First-principles data

| Crystal | Space group | System | Method | Calculated band gap [eV] |
|---|---|---|---|---|
| tetragonal perovskite lead titanate | - | under biaxial strain of +0.5% in the (001) plane | GW (G0W0 from LDA) | 3.48 |
| HfTiSe4 | Pm | - | DFT-HSE06 | 1.18 |
| NaFeNb$_2$O$_6$ | P4/mmm, no. 123 | at the lattice parameters of NaScNb$_2$O$_6$ | DFT-PBE | 0.00 |
| Ge2SiN4 | I-42d | -3% uniaxial strain along [100] | HSE06@PBE | 3.94 |
| Ni6Ge2P | P-62m | - | DFT (LDA) | 0.00 |
| Cs2FeGaS4 | C2 | -3% biaxial strain in the (001) plane | WC | 0.67 |
| SnSi$_3$C$_4$ | P3m1, no. 156 | biaxially strained by +3% in the (0001) plane, cell otherwise fixed | GW (G0W0 from PBE) | 1.94 |
| Pb$_3$SnTi$_2$O$_9$ | P4mm, no. 99 | under biaxial strain of -0.5% in the (001) plane | HSE03 | 2.65 |